First-principles data

With PBEsol, we obtain for a neutral In interstitial in InAlN2 (P3m1) (under +1.6% of biaxial strain in the (0001) plane (on the ordered crystal's own axes), 36-atom cell) a maximum host-atom displacement of 0.727 Å.

Calculations on a neutral C interstitial in CuIr2S4 (I41/amd) (28-atom cell) with PBE yield a maximum host-atom displacement of 1.401 Å.

Calculations on the neutral Li interstitial in Ga5Al2Sb7 (Imm2, orthorhombic) (28-atom supercell) with r2SCAN yield a maximum host-atom displacement of 0.127 Å.

Calculations on the neutral In self-interstitial in In2GaAl2P5 (Cm, monoclinic) (30-atom supercell) with PBEsol yield a maximum host-atom displacement of 2.298 Å.

With PBE+D3(BJ), we obtain for a neutral S interstitial in Al2SeS (P-6m2) (under +1.5% of biaxial strain in the (0001) plane (on the ordered crystal's own axes), 32-atom cell) a maximum host-atom displacement of 0.677 Å.

Calculations on the neutral F interstitial in rock-salt SnTe (Fm-3m, cubic) (32-atom supercell) with PBEsol yield a maximum host-atom displacement of 0.237 Å.

With PBEsol, we obtain for a neutral N interstitial in GeSi2N4 (P21/m) (28-atom cell) a maximum host-atom displacement of 1.506 Å.

With PBEsol, we obtain for the neutral O interstitial in fluorite CaF2 (48-atom supercell) a maximum host-atom displacement of 0.114 Å.

Calculations on a neutral Cu interstitial in Cd3Hg2S4Se (Cm) (30-atom cell) with PBE yield a maximum host-atom displacement of 1.112 Å.

With rev-vdW-DF2, we obtain for the neutral Fe self-interstitial in RuFeCl6 (P-31m, trigonal) (24-atom supercell) a maximum host-atom displacement of 0.178 Å.

With PBE, we obtain for the neutral Si self-interstitial in Si (54-atom supercell) a maximum host-atom displacement of 0.089 Å.

Calculations on the neutral O interstitial in chalcopyrite ZnGeAs2 (32-atom supercell) with PBE yield a maximum host-atom displacement of 0.494 Å.

Calculations on a neutral Al interstitial in Ga2AlP2As (P3m1) (24-atom cell) with r2SCAN yield a maximum host-atom displacement of 0.209 Å.

With PBE, we obtain for the neutral Cu interstitial in GaAlNP (P3m1, trigonal) (36-atom supercell) a maximum host-atom displacement of 1.333 Å.

With PBEsol, we obtain for the neutral Cu interstitial in CuAu-I-type Ga2SbAs (32-atom supercell) a maximum host-atom displacement of 0.127 Å.

Calculations on a neutral Cd interstitial in Cd3S2Se (P3m1) (36-atom cell) with PBE yield a maximum host-atom displacement of 0.165 Å.

With PBEsol, we obtain for a neutral In interstitial in InScN2 (P3m1) (36-atom cell) a maximum host-atom displacement of 0.936 Å.

Calculations on a neutral vacant Si site (next to 1 C) in CSi3 (P3m1, trigonal) (36-atom supercell) with r2SCAN yield a maximum host-atom displacement of 0.483 Å.

Calculations on a neutral vacant O site (site 1 of 2) in HfZrTi2O8 (I-4m2, tetragonal) (36-atom supercell) with PBEsol yield a maximum host-atom displacement of 0.213 Å.

Calculations on the neutral W self-interstitial in NbWMo2S8 (Pmm2, orthorhombic) (24-atom supercell) with PBE+D3(BJ) yield a maximum host-atom displacement of 3.009 Å.

Calculations on the neutral Ge self-interstitial in Si5CGe4 (Cm, monoclinic) (30-atom supercell) with PBEsol yield a maximum host-atom displacement of 1.462 Å.

With PBE, we obtain for the neutral Li self-interstitial in layered LiNbO2 ((0001)-oriented, in-plane biaxial strain of +1%, supercell size 32 atoms) a maximum host-atom displacement of 0.325 Å.

With PBEsol, we obtain for the neutral Li interstitial in Ge3Sn (P-4m2, tetragonal) (32-atom supercell) a maximum host-atom displacement of 0.055 Å.

With PBEsol, we obtain for a neutral Sn vacancy (site 2 of 3) in SnSiC2 (P3m1) (36-atom cell) (remark: doubtful) a maximum host-atom displacement of 0.091 Å.

With PBEsol, we obtain for a neutral S interstitial in Zn3S2Se (I-4m2) (under -1.5% of biaxial strain in the (001) plane, 30-atom cell) a maximum host-atom displacement of 1.034 Å.

With PBEsol, we obtain for the neutral Cu interstitial in trigonal Li2ZrF6 (27-atom supercell) a maximum host-atom displacement of 0.499 Å.

Calculations on the neutral P self-interstitial in AlGa3PAs2Sb (P1, triclinic) (32-atom supercell) with PBEsol yield a maximum host-atom displacement of 0.676 Å.

Calculations on the neutral H interstitial in ZrNb3C2N2 (P3m1, trigonal) (32-atom supercell) with r2SCAN yield a maximum host-atom displacement of 0.053 Å.

With r2SCAN, we obtain for the neutral Cu interstitial in Si5C4Ge (Cm, monoclinic) (30-atom supercell) a maximum host-atom displacement of 0.460 Å.

Calculations on the neutral Cu interstitial in WMoSe4 (P-6m2, hexagonal) (24-atom supercell) with PBE+D3(BJ) yield a maximum host-atom displacement of 0.219 Å.

Calculations on a neutral Cu interstitial in BeCdSeS (Pmm2) (32-atom cell) with PBEsol yield a maximum host-atom displacement of 0.463 Å.

Calculations on a neutral vacant O site (site 6 of 6) in Hf3NbO8 (Pmm2, orthorhombic) (24-atom supercell) with PBE yield a maximum host-atom displacement of 0.108 Å.